Computed values

formula	space group	system	method	remark	result
(101) surface of α-cristobalite SiO2 with 4.9 Q³ silanols per nm²	-	reaction Al-O-H* + AlMe3 → Al-O-AlMe2* + CH4 (next cycle's ligand exchange; following O-H* + AlMe3 → O-AlMe2* + CH4 and then O-AlMe2* + H2O → O-AlMe(OH)* + CH4 and then O-AlMe(OH)* + H2O → O-Al(OH)2* + CH4; the grafted Al is bonded to one O and one OH of the surface), 1.63 nm² cell	r2SCAN+rVV10	this method missed its lab check on barriers; a barrierless path may exist; the reference surface relaxed to a lower form; the starting fragment isn't quite the equation's	energy barrier relative to the adsorbed reactants 0.39 eV; ΔE_TS (vs. separated reactants) -1.24 eV; activation barrier for the reverse reaction, starting from the adsorbed products 0.54 eV
2nd intermediate of water cleaving the Si–Ge bond of Si(GeH3)(OH)2–GeH3 (cluster model, SiGe) in aqueous solution	-	6 further explicit waters, in pure water, associative path; at this point: with the bond broken and a new group on the center	ωB97M-V/SMD//B3LYP-D4	-	IAO partial charge of the central Si 1.56 e; leaving Ge atom charge (IAO) -0.37 e
GeSe2 (amorphous)	-	reaction Ge-Se + NH3 → Ge-NH2 + H-Se of one molecule with one Ge-Se bond, at one 2.38 Å bond picked as typical, with the attacked Ge bonded to 4 Se, and the leaving Se to 2 Ge at an angle of 80° to the bond	r2SCAN on r2SCAN+rVV10 geometries	the same calculation in r2SCAN+rVV10 missed its lab check on reaction energies; a learned potential made the glass	energy of reaction from the separated gas molecule and glass, negative when energetically favored 1.03 eV
P21/c monoclinic phase of HfO2 with La dopants on 6.25% of cation sites and Ta co-dopants on 6.25%	-	clamped to the polar phase's (001) plane at 0% biaxial strain, in its own lowest orientation, one quasi-random Hf28La2Ta2O64 cell	r2SCAN+rVV10	-	mean Bader net atomic charge on lanthanum 2.13 e
dysprosium oxide (Dy2O3)	Ia-3, no. 206	Al interstitial (Al_i), with the pure elements as reservoirs	r2SCAN with HSE06 band edges	a lower state may be missing; an unsure finite-size correction; the guest's 4f shell is frozen; not checked against measurements	E_form (E_F at midgap) -0.98 eV
a-In-Ga-O (cation ratio In:Ga = 1:2)	-	In atom (bonded to 5 O; 3.35 Å from the defect) at interstitial H (charge +1; as a hydroxyl; nearest metals Ga at 2.4 Å, In at 2.6 Å, In at 2.7 Å, In at 2.9 Å and Ga at 3.1 Å)	r²SCAN	such values missed their lab check, which had only other elements; a learned potential made the glass	quadrupole coupling constant C_Q of ¹¹⁵In 353 MHz; asymmetry parameter of the nuclear quadrupole interaction 0.59
zinc blende InP	F-43m, no. 216	Au-for-In substitution (Au_In), charge +1, spin 3/2, about Td symmetry, nucleus: P with 4 In at 2.56 to 2.57 Å, 6.42 Å from the atom with the most spin, mean of 12 alike	r2SCAN on HSE06 geometries	the ground state is unsure	atomic spin population (Voronoi partitioning) 0.038 electrons
3C-GaP	-	Se-for-P substitution (Se_P), in its lowest form at each charge	r²SCAN	not checked against measurements	relaxation volume in charge state +1 with the Fermi level at the valence band maximum 7.8 Å^3; relaxation volume (charge state +1, electron reservoir at the CBM) 4.7 Å^3; strain derivative of the defect formation energy, dE_f/dε, for biaxial tension in the (001) plane, q = +1, E_F at the VBM -49 meV/%; formation energy change per unit tensile strain under [110] uniaxial stress, q = +1, E_F at the valence band maximum -24 meV/%
beta-Ga2O3	C2/m	Mg on Ga's site next to Zn on Ga's site, charge 0, spin 1, on the Ga site with 4 O at a mean 1.84 Å and the Ga site with 6 O at a mean 2.00 Å, about C1 symmetry, nucleus: O with 3 Ga at 1.86 to 2.00 Å, 2.49 Å from the atom with the most spin	HSE06	the ground state is unsure	spin-up minus spin-down p occupation in the atom's PAW sphere 0.123 electrons
cubic Y2O3	Ia-3, no. 206	Cu-for-Y substitution (Cu_Y), on the Y site with 6 O neighbours at a mean 2.28 Å, net spin 2 μB at charge +2 and 1 μB at charge +1	r²SCAN	the same atoms are lower as another defect; the spin is unsure; one charge would lose its carrier to a band; such values missed their lab check	ħΩ (charge +2, +2/+1 configuration coordinate) 24 meV; ΔE_rel at q = +1, initial geometry q = +2 0.79 eV; S (q = +1, from the q = +2 geometry) 18; ħΩ (charge +1, +2/+1 configuration coordinate) 35 meV; 0 K emission peak width (FWHM) for capture of a CBM electron by the +2 charge state 0.46 eV
P21/c monoclinic phase of HfO2 with Sc dopants on 6.25% of cation sites and V co-dopants on 6.25%	-	stress-free, one quasi-random Hf28Sc2V2O64 cell	r2SCAN+rVV10	not checked against measurements	minimum pseudocubic lattice parameter 5.065 Å; b_pc (a_pc ≤ b_pc ≤ c_pc) 5.147 Å; max(a_pc, b_pc, c_pc) 5.280 Å
TiN(001)/m-ZrO2(010)/TiN(001) stack with 5.5 extra O atoms per nm²	-	O atom (bonded to 1 Ti at 1.92 Å and 2 Zr at 2.02 to 2.27 Å; 2.8 Å from the defect's centre; 2.1 Å into the monoclinic ZrO2(010) from the electrode's outer plane) at C on N's site (in the electrode's outer plane) in a stack	LAK ΔSCF on r2SCAN geometries	atoms' shifts narrowly missed their lab check; one small model of the interface; the shift's zero is unsure by a few tenths of an eV	O 1s XPS chemical shift relative to the average binding energy 3–5.5 Å from the metal electrode in defect-free monoclinic ZrO2(010) -0.59 eV
polar orthorhombic (Pca21) HfO2 with Sn on 6.25% of the cation sites	-	clamped to the polar phase's (111) plane at +2% biaxial strain, in its own lowest orientation, one quasi-random Hf30Sn2O64 cell	r²SCAN	not checked against measurements	energy relative to the polar orthorhombic Pca2_1 film 0.0 meV per formula unit
Hf	P63/mmc	Au on Hf's site at the I2 stacking fault on (0001)	r²SCAN	this method missed its lab check	change in fault energy per 1% of sites, estimated for a dilute random solid solution -22.8 mJ/m²
Ru	P63/mmc, no. 194	ordered alloy with germanium at a site fraction x = 1/16 on the ruthenium sublattice, neutral Ru15Ge cell of symmetry P-6m2, in tension along [0001], other stresses relaxed	r²SCAN	run without spin, though a magnetic state lies lower at the highest stress	transverse strain ε_⊥ orthogonal to [2-1-10] and the load under an applied tensile strain of 11.2% -2.2 %; transverse strain ε_⊥ orthogonal to [2-1-10] and the load under an applied tensile strain of 12.5% -2.4 %; transverse strain ε_⊥ orthogonal to [2-1-10] and the load under an applied tensile strain of 15% -2.9 %
a-Ga-Zn-O (cation ratio Ga:Zn = 1:1)	-	O atom (bonded to 2 Ga and 1 Zn; 2.64 Å from the defect) at an O vacancy (charge +2; the missing O was bonded to 2 Ga and 1 Zn; nearest metals Ga at 1.7 Å, Ga at 2.0 Å, Zn at 2.3 Å, Ga at 2.6 Å and Ga at 2.7 Å)	HSE06 on r2SCAN geometries	such values missed their lab check; a learned potential made the glass	¹⁷O QCC (C_Q) 5.91 MHz
a-In–Ga–Zn–O with cation ratio In:Ga:Zn = 1:3:2	-	Ga atom (bonded to 4 O; 3.66 Å from the defect) at an O vacancy holding one H (charge +1; as H on metal; the missing O was bonded to 1 Ga and 3 Zn; nearest metals Zn at 1.9 Å, Zn at 1.9 Å, Ga at 2.4 Å, Zn at 3.0 Å and Ga at 3.4 Å)	r²SCAN	not checked against measurements; a learned potential made the glass; without the cell's charged background, about 0.2 eV higher per unit of positive charge; with the core hole its sign may differ	Ga 1s binding energy shift in the initial-state approximation, relative to the Ga mean in the pristine film -0.05 eV; initial-state ΔBE(Ga 1s) vs. the same atom without the defect -0.03 eV
TiB2	P6/mmm	dissolved Pt, rich limits set by the pure elements or spontaneous vacancies, ignoring other compounds	RPBE on r2SCAN geometries	the same calculation in r2SCAN missed its lab check; may not be converged with the cell's size; this route is in doubt	activation energy for Ti-vacancy-mediated diffusion at equilibrium under Ti-rich conditions, referenced to the most stable site 11.19 eV; Q (V_Ti mechanism, equilibrium, B-rich, from the most stable site) 6.21 eV
an O vacancy with added H and OH near the interface of SiO2 on Si0.75Ge0.25(001) strained to Si	-	0.3 Å into the Si0.75Ge0.25 from interface 1	r²SCAN	one site in one model; shallow levels aren't counted; a lower structure may be missing	stable charge state for E_F from E_V to E_C in Si0.75Ge0.25 0.00 e
a free-standing (011) film of 8 cation layers cut from polar orthorhombic (Pca21) ZrO2	-	polar axis c, bare	HSE06 on r2SCAN+rVV10 geometries	not checked against measurements; it may have no barrier to the lower form; only metastable; the k-mesh can miss a band edge	IP of the P+ surface 5.29 eV; ionization potential (IP) of the negative polar face 7.14 eV; P+ surface electron affinity 1.56 eV; E_vac − E_CBM at the negative polar face 3.41 eV; calculated E_g (counting any surface states) 3.73 eV
WSi2	I4/mmm	Cl migration by the interstitial mechanism	PBEsol on rescaled r2SCAN geometries	not checked against measurements	diffusion barrier in the (001) plane without zero-point correction 1.74 eV; E_m in the (001) plane (incl. r2SCAN ZPE) 1.72 eV
a-Ga-Zn-O (cation ratio Ga:Zn = 2:1)	-	Ga atom (bonded to 4 O; 3.61 Å from the defect) at interstitial H (charge -1; as a hydroxyl; nearest metals Ga at 2.4 Å, Ga at 2.5 Å, Ga at 2.6 Å, Ga at 2.8 Å and Zn at 3.0 Å)	LAK on r2SCAN geometries	such values missed their lab check; a learned potential made the glass; metals trap two of the electrons; includes a lasting rearrangement of the glass	⁷¹Ga quadrupole coupling C_Q (eQV_zz/h) -16.2 MHz
aqueous oxidation of the Si-Ge bond in SiH2(OH)-GeH3, a cluster model of SiGe, by peracetic acid with HF	-	3 further explicit waters, etchant at 1 mol/L, its parts already together, multistep oxidation	PBE0-D3(BJ)/SMD//B3LYP-D4	this method missed its lab check; the change with temperature is unreliable; ωB97M-V's barriers for Ge and SiGe are far above those from measured etch rates	base-10 logarithm of the per-bond Eyring rate in s⁻¹ at 80 °C and a pre-associated etchant concentration of 1 mol L⁻¹ -0.5
hydrogenated amorphous silicon carbonitride (SiCN:H) with 21% H (modelled as Si46N32C26H28)	-	reaction Si-N + HCl → Si-Cl + H-N of one molecule with one Si-N bond, at one 1.73 Å bond picked as typical, with the attacked Si bonded to 2 N and 2 C, and the leaving N to 3 Si at angles of 121° and 122° to the bond	r2SCAN+rVV10	the glass is a bond-switching model; this glass's gap and easiest reactions may be those of defects	zero-point energy correction to the pre-reaction complex energy (relative to the free gas and the empty glass) 0.08 eV
baddeleyite-type HfO2	-	Ca-Si pair (Ca_Hf–Si_Hf), charge -1, spin 1/2, about C1 symmetry, nucleus: O with 1 O at 2.10 Å and 3 Hf at 2.10 to 2.15 Å, 2.1 Å from the atom with the most spin	r2SCAN on HSE06 geometries	this charge is never the stable one; in a test radical the isotropic part was over 25% off the all-electron value	isotropic part of the ¹⁷O hyperfine tensor -99.2 MHz; A_dip(¹⁷O) (A∥ = A_iso + 2A_dip) -76.2 MHz
zinc blende ZnTe	-	Ge-for-Zn substitution (Ge_Zn), neutral	PBEsol	from a small supercell, whose images affect the defect strongly	diagonal element of the isotropic on-site force-constant matrix of Ge 6.3 eV/Å²
zinc-blende GaAs	F-43m	O on As's site next to Si on As's site, charge -1, spin 1/2, about C1 symmetry, nucleus: Ga with 4 As at 2.45 to 2.46 Å, 4.05 Å from the atom with the most spin, the lower in isotropic coupling's size of 2 such	DD-PBE0 on HSE06 geometries	this charge is never the stable one	atomic spin population (Voronoi partitioning) 0.024 electrons
polar orthorhombic ZrO2 (space group Pca2_1) with 3.12% of the cations replaced by La and 3.12% by V	-	stress-free, one quasi-random Zr30LaVO64 cell	HSE06	not checked against measurements	Hill bulk modulus, B_H 180 GPa; shear modulus (Voigt–Reuss–Hill average) 90 GPa
gas-phase dissociative electron attachment e⁻ + Y(NH2)(NEtMe)2 → Y(NEtMe)2⁻ + NH2	-	-	B2GP-PLYP-D3(BJ)//ωB97X-D3(BJ)	not checked against measurements	0 K thermochemical limit for the reaction 3.49 eV
Ni atom dissolved interstitially in amorphous MgAl2O4	-	charge +1, Fermi level at mid-gap, mean over cells' lowest sites	HSE06 on r2SCAN geometries	not checked against measurements; a learned potential made the glass	solution energy referenced to the isolated Ni atom -2.80 eV
interstitial H in amorphous In2O3 (in cells of 150 atoms)	-	mean over samples, Fermi level at the conduction band minimum, against ½H2	HSE06	a learned potential made the glass; not checked against measurements	defect formation energy at the lowest-energy site, q = +1 -1.73 eV; formation energy at the energetically preferred site for net charge -1, taking only the hydride form for the -1 state 1.31 eV
OH/H-terminated AlN(10-10) (one OH on each surface Al, one H on each surface N)	-	band of the bend of NH bonded to three Al (mixed with the bend of OH bonded to Al and Mo; the 2nd highest in wavenumber of 3 such; 2 modes per cell) at the reacting site after the step O-H* + MoO2Cl2 → O-MoO2Cl* + HCl, 0.9 nm² cell	r2SCAN+rVV10	the product may have lower forms	fraction of the band's vibrational character from the assigned motion 60 %